r²SCAN gives Hf3Ni4Ge4 in Immm, No. 71 an E_form of -0.69 eV atom⁻¹. r²SCAN gives a (10-10)-oriented NaLa12Ag3Ge4S28 surface in P3, No. 143 a specific surface energy of 0.65 J/m^2. r2SCAN+rVV10 gives Cd2AuGaTe2S2 in Cm an E_form of -0.38 eV atom⁻¹. r²SCAN predicts that the (011) surface of Fe3Al2Si4 in Cmcm (no spin) has a specific surface energy of 2.02 J/m^2. GGA-PBEsol gives Y5Ge4 in Pnma, No. 62 a calculated Eg of 0.00 eV. r²SCAN gives Ag2B2TeS3 in C2 a magnetic moment of 0.00 Bohr magnetons per atom. r²SCAN predicts that a (100)-oriented Y3ZnN surface in Pnma, No. 62 has a vacuum work function of 2.58 eV. r²SCAN predicts that the (001) surface of Ca3MgSi2O8 in P21/c has a specific surface energy of 1.21 J/m^2. r2SCAN+rVV10 gives BiSbSi2Te6 in R3, No. 146 a magnetic moment of 0.00 Bohr magnetons per atom. r²SCAN predicts that MgW15Rh48 in Fmm2, No. 42 has an E_form of -0.29 eV atom⁻¹. r2SCAN+U predicts that LuTi7V16O32 in I-42m, No. 121 has a shear modulus G of 61 GPa and an elastic modulus of 165 GPa. r²SCAN gives a (150)-oriented NbMoB surface in Cmcm, No. 63 a vacuum work function of 4.52 eV. r2SCAN+U gives Sr7Cu8MgO16 in C2/m, No. 12 a shear modulus G of 38 GPa and an elastic modulus of 103 GPa. r²SCAN gives a (210)-oriented Cr3Si-type Nb3Sb surface a specific surface energy of 2.16 J/m^2. r2SCAN+rVV10 gives Hg8Cd7IrTe8Se8 in P1 an atomic volume of 30.8 Å³/atom. the study of a defect in HSE06 (with r2SCAN's lattice and size correction) predicts that the point defect Rh_Sn in SnGe3O8 in Immm, No. 71 has an EC − ED (HSE06) of 2.57 eV, a defect acceptor charge transition level (CTL) relative to EV from the HSE06 hybrid functional of 2.04 eV and a HSE06 trap depth of the deepest defect level, relative to the nearest band edge of 1.26 eV.